Simulation summary

* triclinic WS8Cl6 (space group #2): r2SCAN+rVV10 enthalpy of formation -0.53 eV/atom